Computed values

With rVV10, we obtain for Nb3 Se2 Te4 in #156 (at 2 GPa) (remark: without LO-TO splitting) a top zone-centre optical mode of 270 cm-1.
Calculations on Al2 P4 Si1 Zn1 in #121 with HSE06 yield a lowest optical-branch frequency at the BZ center (negative for an imaginary mode) of 122.4 cm-1.
With rVV10, we obtain for HfZrSe4 in C2/m (remark: without LO-TO splitting) a top zone-centre optical mode of 225 cm-1.
With r2SCAN, we obtain for FeIr$_5$ intermetallic in #65 a d$_{max}$ from Fe to its first coordination shell of 2.711 angstrom.
Calculations on In5GaP4Sb2 in C222 with MACE-MPA-0 (machine-learned potential) yield a lowest optical-branch frequency at the BZ center (negative for an imaginary mode) of 46.20 cm-1.
Calculations on potassium sodium iridium hydride (K$_2$NaIrH$_6$) in #225 (+1.6% biaxial strain in the (110) plane, other dimensions held) with r2SCAN yield a static dielectric constant of 8.7.
Calculations on vanadium molybdenum chromium oxide (VMo$_2$CrO$_6$) in #146 (at 4 GPa) with PBEsol+DMFT yield a max. long-lived d moment (PM state) of 0.402 μ_B, a largest unscreened (instantaneous) d-shell local moment of 1.839 μ_B and a quasiparticle mass enhancement 1/Z of 1.437.
Calculations on Cd$_3$TiRh$_4$ intermetallic in #123 with PBEsol yield an enthalpy of formation of -0.32 eV per atom.